Computed values

PBEsol run on Si: silicon with 2 Si removed, in charge state −1, structure b17c96 finished: energy referenced to the starting point = -0.84 eV